Calculated properties

At the r²SCAN+rVV10 level, a free-standing (101) slab of tetragonal (P42/nmc) HfO2 with 6 cation layers (indexed on a 3.6 × 3.6 × 5.2 Å cell, bare, doped with 1 La for Hf and 1 interstitial H per 45 Å² cell, dopants in the outermost cation layer) (remark: not checked against measurements; the doped film is only metastable) shows a mean effective coordination number of La of 6.9, a mean bond length of La of 2.457 Å, a mean Bader charge of La of 2.19 e, a shortest distance from La to H of 3.73 Å and a mean change in the bond vectors far from the dopants of 0.01 Å.
At the r²SCAN+rVV10 level, a free-standing (101) slab of tetragonal (P42/nmc) Hf0.5Zr0.5O2 with 6 cation layers (indexed on a 3.6 × 3.6 × 5.2 Å cell, Hf and Zr in alternate planes, bare, doped with 1 La for Hf and 1 interstitial H per 45 Å² cell, dopants in the second cation layer) (remark: not checked against measurements; the doped film is only metastable) shows a mean effective coordination number of La of 7.8, a mean bond length of La of 2.451 Å, a mean Bader charge of La of 2.16 e, a shortest distance from La to H of 3.62 Å and a mean change in the bond vectors far from the dopants of 0.03 Å.